Cu2NiPd4 (C2/m)
functional: LDA
remark: doubtful: it includes the strain energy of another functional's geometry
ΔH_mix relative to Cu2Pd5 (C2/m) and Cu2Ni5 (C2/m): 21.78 meV atom⁻¹